[MACE-MPA-0 (machine-learned potential)] CsVCl6 in F-43m: GH = 0.57 GPa, VRH Young's modulus = 1.54 GPa, second-order elastic constant C11 = 2.38 GPa, second-order elastic constant C12 = 1.46 GPa, second-order elastic constant C44 = 0.66 GPa, Poisson's ratio νH in the Hill approximation = 0.355
[EAM (force field)] FeCu5Pt2 in I4/mmm (remark: not the ground state): GH = 47.42 GPa, VRH Young's modulus = 129.4 GPa, maximum zone-centre phonon frequency ω_max of the modelled cell = 277.1 cm^-1, Poisson's ratio νH in the Hill approximation = 0.365, polycrystalline longitudinal sound velocity = 4.081 km s⁻¹, speed of sound (shear waves, polycrystal) = 1.883 km s⁻¹
[DFT-PBEsol] ordered CsAcSe0.5S1.5 in Pm: GH = 18.99 GPa, VRH Young's modulus = 48.36 GPa, maximum zone-centre phonon frequency ω_max of the modelled cell = 227.4 cm^-1, formation energy referenced to the R-3m phases of CsAcS2 and CsAcSe2 = 3.061 meV/atom, Poisson's ratio νH in the Hill approximation = 0.274, polycrystalline longitudinal sound velocity = 3.372 km s⁻¹
[MACE-MPA-0 (machine-learned potential)] PdCuPO in P4/nmm: GH = 31.76 GPa, VRH Young's modulus = 85.86 GPa, second-order elastic constant C11 = 165.2 GPa, second-order elastic constant C12 = 97.13 GPa, second-order elastic constant C13 = 65.44 GPa, second-order elastic constant C33 = 113.1 GPa
[PET-OMat-S (machine-learned potential)] Ir2Rh2Cu in Cm: GH = 123.5 GPa, VRH Young's modulus = 318.1 GPa, maximum zone-centre phonon frequency ω_max of the modelled cell = 214.2 cm^-1, Poisson's ratio νH in the Hill approximation = 0.288, polycrystalline longitudinal sound velocity = 5.143 km s⁻¹, speed of sound (shear waves, polycrystal) = 2.805 km s⁻¹
[PET-OMAD-S (machine-learned potential)] Ca4La4IrRu in I4/mmm: GH = 13.30 GPa, VRH Young's modulus = 35.79 GPa, maximum zone-centre phonon frequency ω_max of the modelled cell = 208.9 cm^-1, Poisson's ratio νH in the Hill approximation = 0.346, polycrystalline longitudinal sound velocity = 3.439 km s⁻¹, speed of sound (shear waves, polycrystal) = 1.670 km s⁻¹
[PET-OMat-S (machine-learned potential)] AgRh4Ti5 in P4/mmm: GH = 49.04 GPa, VRH Young's modulus = 133.1 GPa, second-order elastic constant C11 = 230.6 GPa, second-order elastic constant C12 = 106.4 GPa, second-order elastic constant C13 = 132.2 GPa, second-order elastic constant C33 = 199.0 GPa
[PET-MAD-S 1.6 (machine-learned potential)] CaSn2 in P-3m1: GH = 24.82 GPa, VRH Young's modulus = 62.44 GPa, second-order elastic constant C11 = 88.77 GPa, second-order elastic constant C12 = 30.81 GPa, second-order elastic constant C13 = 22.85 GPa, second-order elastic constant C33 = 63.24 GPa
[MACE-MPA-0 (machine-learned potential)] Mg3Au2In in P4/mmm: GH = 20.65 GPa, VRH Young's modulus = 54.98 GPa, second-order elastic constant C11 = 73.92 GPa, second-order elastic constant C12 = 47.91 GPa, second-order elastic constant C13 = 46.41 GPa, second-order elastic constant C33 = 62.29 GPa
[PET-OMat-S (machine-learned potential)] SrCrF6 in P312: GH = 13.87 GPa, VRH Young's modulus = 36.29 GPa, second-order elastic constant C11 = 39.15 GPa, second-order elastic constant C12 = 19.95 GPa, second-order elastic constant C13 = 28.28 GPa, second-order elastic constant C33 = 70.53 GPa
[DFT-PBEsol] HfZr2Co3Zn3In3 in Imm2: GH = 42.82 GPa, VRH Young's modulus = 116.6 GPa, maximum zone-centre phonon frequency ω_max of the modelled cell = 230.4 cm^-1, formation energy referenced to the F-43m phases of ZrCoZnIn and HfCoZnIn = -0.449 meV/atom, Poisson's ratio νH in the Hill approximation = 0.361, polycrystalline longitudinal sound velocity = 4.560 km s⁻¹
[EAM (force field)] ordered Zr0.5Ti1.5Pd in Amm2: GH = 26.71 GPa, VRH Young's modulus = 75.45 GPa, maximum zone-centre phonon frequency ω_max of the modelled cell = 253.5 cm^-1, formation energy referenced to the I4/mmm phases of Zr2Pd and Ti2Pd = -41.31 meV/atom, Poisson's ratio νH in the Hill approximation = 0.412, polycrystalline longitudinal sound velocity = 5.091 km s⁻¹
[SevenNet-0 (machine-learned potential)] VPt2Ni2 in C2/m (remark: doubtful: it relaxed to a cell whose proportions differ from the given one's by over 8%): GH = 46.10 GPa, VRH Young's modulus = 128.9 GPa, Poisson's ratio νH in the Hill approximation = 0.398, polycrystalline longitudinal sound velocity = 4.363 km s⁻¹, speed of sound (shear waves, polycrystal) = 1.797 km s⁻¹, Debye temperature (elastic) = 257.5 K
[Stillinger-Weber (force field)] ordered Zn0.25Hg0.75S0.25Se0.25Te0.5 in Cm: GH = 18.33 GPa, VRH Young's modulus = 49.34 GPa, maximum zone-centre phonon frequency ω_max of the modelled cell = 389.1 cm^-1, formation energy referenced to the I-42m phases of Hg4SSeTe2 and Zn4SSeTe2 = 3.628 meV/atom, Poisson's ratio νH in the Hill approximation = 0.346, polycrystalline longitudinal sound velocity = 3.219 km s⁻¹
[MACE-MPA-0 (machine-learned potential)] PdCuSbO in P4/nmm: GH = 21.12 GPa, VRH Young's modulus = 56.69 GPa, second-order elastic constant C11 = 129.9 GPa, second-order elastic constant C12 = 73.97 GPa, second-order elastic constant C13 = 38.53 GPa, second-order elastic constant C33 = 54.18 GPa
[MACE-MPA-0 (machine-learned potential)] HfScCu in P4/nmm: GH = 44.04 GPa, VRH Young's modulus = 110.3 GPa, second-order elastic constant C11 = 141.7 GPa, second-order elastic constant C12 = 37.99 GPa, second-order elastic constant C13 = 52.30 GPa, second-order elastic constant C33 = 103.0 GPa